1. rhombohedral bismuth selenide [R-3m, rhombohedral], interstitial Cl (Cl_i): HSE06 hybrid DFT nearest-neighbour Cl–Se distance, charge state +1 2.66 Å